Computed values

According to DFT-r2SCAN, In4Al2B2Sb5As3 (Imm2) (remark: doubtful: the cell and its end members may not have kept one structure) has a mixing enthalpy with respect to Amm2 In2AlBAs4 and Amm2 In2AlBSb4 of 63.63 meV atom⁻¹.